{"compound": "alpha-Al₂O₃", "space_group": "#167", "system": "Mo_Al defect, net spin 0 μB at charge +3 and 1 μB at charge +2", "method": "HSE06", "mass-weighted structural difference ΔQ = (Σ mi ΔR_i²)^½ between charge states +3 and +2 [amu^½ Å]": 1.23, "largest atom displacement on changing charge state, +3/+2 [Å]": 0.12}
{"compound": "beta-Ga2O3", "space_group": "C2/m", "system": "Zr on Ga's site next to a vacancy of Ga, on the Ga site with 4 O neighbours at a mean 1.84 Å and the Ga site with 4 O neighbours at a mean 1.84 Å, net spin 1 μB at charge +1 and 2 μB at charge 0, in a metastable form at charge +1", "method": "HISS", "remark": "it has rearranged away from the named sites; one charge is never the lowest (negative U); may be a broken-symmetry spin state; its two charges lie on unlike sites", "mass-weighted structural difference ΔQ = (Σ mi ΔR_i²)^½ between charge states +1 and 0 [amu^½ Å]": 3.08, "largest atom displacement on changing charge state, +1/0 [Å]": 0.22}